| crystal | system | theory | remark | result |
|---|---|---|---|---|
| Se-Sb-Ge-Te glass (27 at.% Sb, 8 at.% Ge and 8 at.% Te, balance Se) | - | r2SCAN+rVV10 | a learned potential made the glass | harmonic specific heat at 500 K 0.262 kJ/(kg K); harmonic specific heat at 600 K 0.263 kJ/(kg K) |
| Te-Se-As glass (36 at.% Se and 23 at.% As, balance Te) | - | r2SCAN+rVV10 | a learned potential made the glass | ρ 5.04 g/cm³ |
| yttrium silicon oxide glass (Y0.83Si0.17O1.585) | - | r2SCAN+rVV10 | a learned potential made the glass | harmonic specific heat at 100 K 0.201 kJ/(kg K); harmonic specific heat at 150 K 0.305 kJ/(kg K); harmonic specific heat at 200 K 0.381 kJ/(kg K); harmonic specific heat at 250 K 0.435 kJ/(kg K); harmonic specific heat at 300 K 0.474 kJ/(kg K); harmonic specific heat at 400 K 0.525 kJ/(kg K) |
| HfSiO4 glass | vacant O site | DFT-HSE06 | this method missed its lab check; a learned potential made the glass; only 5 of 12 sites gave a value | standard deviation of the site distribution of vertical levels for the -1 to -2 transition, referenced to the valence band top 0.19 eV |